Calculated properties

1. Pt3Sn(111) on a Sr-terminated orthorhombic perovskite-structured SrHfO3(010) substrate: r²SCAN+rVV10 interface distance d_int 2.60 angstrom
2. tetragonal AlGaAs2(100) [zincblende (110)] deposited on orthorhombic Sr2SnS4(010): r²SCAN+rVV10 work per unit area to separate the interface into two free surfaces 0.90 J m⁻², shortest interfacial contact distance 2.37 angstrom, interfacial dipole 2.24 eV
3. InGaAs2–Si0.8Al0.2O1.9 interface: dielectric-dependent PBE0 (remark: a learned potential made the glass; this method failed its lab check) calculated gate dielectric bandgap 8.977 eV
4. Si(111)/Ni2Si interface, with segregated Sn: r²SCAN with HSE06 band edges (remark: this method failed its lab check) Schottky barrier Φn 0.15 eV, Schottky barrier Φp 0.97 eV
5. rhombohedral Bi3Se4(0001) deposited on hexagonal Mg(0001): r²SCAN+rVV10 work per unit area to separate the interface into two free surfaces 1.52 J m⁻², shortest interfacial contact distance 2.51 angstrom, work function of the film minus that of the substrate 0.75 eV
6. Si(111)/Al interface: r2SCAN interfacial energy 0.90 J m⁻²
7. cubic YMg(100)/cubic IrP3(100) interface: r²SCAN+rVV10 with HSE06 band edges (remark: this method failed a lab check: a barrier's change between two metals on one substrate) Schottky barrier Φn 1.17 eV, Schottky barrier Φp -0.47 eV
8. Mn5Si3-type Ti5Si3(10-10)/HfO2(010) (Pbca) interface: r²SCAN+rVV10 with HSE06 band edges (remark: this method failed a lab check: a barrier's change between two metals on one substrate) Schottky barrier Φn 0.94 eV, Schottky barrier Φp 5.07 eV
9. Fm-3m YP(100) on Pnnm OsAs2(101): r²SCAN+rVV10 (remark: this method failed a lab check: work of separation) work per unit area to separate the interface into two free surfaces 1.53 J m⁻²
10. cubic Nb3Sn(110) deposited on hexagonal AlN(11-20): r²SCAN+rVV10 (remark: this method failed a lab check: work of separation) work per unit area to separate the interface into two free surfaces 3.28 J m⁻²
11. AlGaAs2(001)/La2Ni3 interface: r2SCAN interfacial energy -1.60 J m⁻²
12. Si(001)/Li interface: r2SCAN interfacial energy -0.25 J m⁻²
13. Fm-3m Pd(111) on Ama2 Sr2SnS4(010): r²SCAN+rVV10 with HSE06 band edges (remark: this method failed a lab check: a barrier's change between two metals on one substrate) Schottky barrier Φn 1.28 eV, Schottky barrier Φp 2.31 eV
14. crystalline NbAlC2 on amorphous HfSiO4 with 7 O/nm² between them: r²SCAN with HSE06 band edges (remark: a learned potential made the glass; doubtful) Schottky barrier Φp 4.308 eV
15. tetragonal ZrSiS(001) deposited on cubic Nb3Sn(100): r²SCAN+rVV10 work per unit area to separate the interface into two free surfaces 1.47 J m⁻², shortest interfacial contact distance 2.31 angstrom, work function of the film minus that of the substrate 1.14 eV
16. Ru2Si on AlGaAs2(110): r²SCAN with HSE06 band edges (remark: this method failed a lab check: a barrier's change between two contacts on one III–V crystal; this method failed a lab check: a barrier's change between two nitrides or other such compounds on Si or Ge) Schottky barrier Φn 0.59 eV, Schottky barrier Φp 1.15 eV